First-principles data

At the GW (G₀W₀@HSE06) level, LaSc2InN4 (I4/mmm) shows a calculated bandgap of 1.05 eV.
At the PBEsol level, Gd3YO (Pm-3m) (at 0.5 GPa) shows a calculated bandgap of 0.00 eV.
At the WC level, Y3AgZn3Si2 (P-62m) shows a calculated bandgap of 0.00 eV.
According to r2SCAN, CuBO2 (I-42d) has a calculated bandgap of 1.15 eV.